First-principles data

[PBEsol] B4N3P (Amm2), neutral phosphorus vacancy, 64-atom cell, μ_i = μ_i(pure element): ΔE_f = 1.02 eV
[HSE06] ordered Sn0.125Ge0.3125Si0.5625 (P1), neutral silicon vacancy (site 2 of 9), 32-atom cell, μ_i = μ_i(pure element) (remark: doubtful: it includes the strain energy of another functional's geometry): ΔE_f = 2.35 eV
[r2SCAN] VMoPt4Si6 (Pm), neutral silicon vacancy (site 4 of 6), 24-atom cell, μ_i = μ_i(pure element): ΔE_f = 2.75 eV
[PBEsol] In5AlP5Sb (P3m1), neutral phosphorus-on-indium antisite defect (site 1 of 5), 48-atom cell, μ_i = μ_i(pure element): ΔE_f = 1.98 eV
[WC] CuGa5 (I4/mcm), neutral copper self-interstitial, 24-atom host supercell, Cu-rich regime (remark: doubtful: it includes the strain energy of another functional's geometry): ΔE_f = 0.60 eV
[LDA] In2GaAsSb2 (P-4m2), neutral indium-on-gallium antisite defect, 24-atom cell, μ_i = μ_i(pure element) (remark: doubtful: it includes the strain energy of another functional's geometry): ΔE_f = -0.02 eV
[HSE06] Zr3Ti3Ge2Si (P31m), neutral Ge vacancy, 27-atom cell, from the pure elements (remark: doubtful: it includes the strain energy of another functional's geometry): ΔE_f = 4.41 eV
[HSE06] In6GaSb7 (P1), neutral Ga interstitial, 28-atom cell, from the pure elements (remark: doubtful: it includes the strain energy of another functional's geometry): ΔE_f = 1.73 eV
[r2SCAN] InSn3Se4 (P4/mmm), neutral Sn-on-Se antisite (next to 1 In and 5 Sn), 32-atom cell, from the pure elements: ΔE_f = 1.66 eV
[PET-OMat-S (machine-learned potential)] Ni5GeS2 (I4/mmm), neutral nickel-on-germanium antisite defect, 32-atom cell, μ_i = μ_i(pure element) (remark: doubtful: it includes the strain energy of another functional's geometry): ΔE_f = 1.51 eV
[SCAN+rVV10] Pb7S5SeTe (Imm2), neutral tellurium-on-lead antisite defect (site 7 of 7), 28-atom cell, μ_i = μ_i(pure element) (remark: doubtful: it includes the strain energy of another functional's geometry): ΔE_f = 2.07 eV
[r2SCAN] MgV3O4F4 (Pm), neutral oxygen vacancy (site 3 of 4), 24-atom cell, μ_i = μ_i(pure element): ΔE_f = 4.51 eV
[MACE-MPA-0 (machine-learned potential)] YRhPt2 (P4/mmm), neutral yttrium self-interstitial, 32-atom cell, μ_i = μ_i(pure element) (remark: doubtful: the cell, or its vacuum, may be too small for this result): ΔE_f = 1.60 eV
[r²SCAN+SOC] Y2PdAg (P4/mmm), neutral palladium-on-yttrium antisite defect, 32-atom cell, μ_i = μ_i(pure element) (remark: doubtful: it includes the strain energy of another functional's geometry): ΔE_f = 0.30 eV
[TM] CaZnGe (P31m), neutral zinc-on-germanium antisite defect (3-fold site), 27-atom cell, μ_i = μ_i(pure element) (remark: doubtful: it includes the strain energy of another functional's geometry): ΔE_f = 1.55 eV
[r²SCAN-L] Pd9Ag2Sn (P4/mmm), neutral Pd vacancy (site 3 of 4), 24-atom cell, from the pure elements (remark: doubtful: it includes the strain energy of another functional's geometry): ΔE_f = 1.08 eV
[SCAN+rVV10] LiCu3TiTe4 (P-43m), neutral copper vacancy, 36-atom cell, μ_i = μ_i(pure element) (remark: doubtful: it includes the strain energy of another functional's geometry): ΔE_f = 0.79 eV
[MS0] V3Au2 (I4/mmm), neutral vanadium vacancy (8-fold site), 25-atom host supercell, Au-rich regime (remark: doubtful: it includes the strain energy of another functional's geometry): ΔE_f = 2.45 eV
[PBEsol] Sc4IrCu2Zn (R-3m), neutral scandium vacancy (8-fold site), 32-atom cell, μ_i = μ_i(pure element): ΔE_f = 2.76 eV
[r2SCAN] Cs4ClI3 (Cmmm), neutral Cl interstitial, 32-atom cell, from the pure elements: ΔE_f = 0.17 eV
[optB86b-vdW] ordered Zr0.5Ti0.5O2 (I41md), neutral zirconium vacancy, 36-atom cell, μ_i = μ_i(pure element) (remark: doubtful: it includes the strain energy of another functional's geometry): ΔE_f = 16.59 eV
[MACE-MPA-0 (machine-learned potential)] Sn3Ge5Si4 (Cm), neutral silicon vacancy (next to 3 Ge and 1 Si), 36-atom cell, μ_i = μ_i(pure element) (remark: doubtful): ΔE_f = 0.70 eV
[HSE06] ScGe (Pnma), neutral germanium self-interstitial, 32-atom host supercell, Sc-rich regime (remark: doubtful: it includes the strain energy of another functional's geometry): ΔE_f = 5.20 eV
[AM05] CaCuZnAl (R3m), neutral calcium-on-aluminum antisite defect, 32-atom cell, μ_i = μ_i(pure element) (remark: doubtful: it includes the strain energy of another functional's geometry): ΔE_f = 1.69 eV
[WC] TiNbWN3 (P3m1), neutral nitrogen vacancy (next to 3 Nb and 3 Ti), 24-atom cell, μ_i = μ_i(pure element) (remark: doubtful: it includes the strain energy of another functional's geometry): ΔE_f = 4.94 eV
[PET-OMat-S (machine-learned potential)] CaLaPt2Ni6B2 (P6/mmm), neutral lanthanum-on-platinum antisite defect, 36-atom cell, μ_i = μ_i(pure element): ΔE_f = 0.74 eV
[r²SCAN+SOC] AuCu7 (Fm-3m), neutral gold-on-copper antisite defect (next to 12 Cu), 32-atom host supercell, Cu-rich regime: ΔE_f = -0.40 eV
[PET-OMat-S (machine-learned potential)] Sc8RuCu2 (P-1), neutral Sc interstitial, 33-atom cell, from the pure elements: ΔE_f = 2.55 eV
[PBEsol] La2CuZn4Ga3 (P-4m2), neutral Ga vacancy (5-fold site), 30-atom cell, from the pure elements: ΔE_f = 1.95 eV
[HSE06] Pb2FeTaO6 (Amm2), neutral lead vacancy, 30-atom cell, μ_i = μ_i(pure element) (remark: not the ground state; doubtful: it includes the strain energy of another functional's geometry): ΔE_f = 4.35 eV
[HSE06] Nb3Mo5CN7 (Pm), neutral molybdenum vacancy (site 1 of 5), 32-atom cell, μ_i = μ_i(pure element) (remark: doubtful: it includes the strain energy of another functional's geometry): ΔE_f = 4.20 eV
[PBEsol+D3] Ba2Sr7 (P-31m), neutral barium-on-strontium antisite defect (next to 6 Ba and 6 Sr), 27-atom host supercell, Ba-rich regime (remark: doubtful: it includes the strain energy of another functional's geometry): ΔE_f = 0.20 eV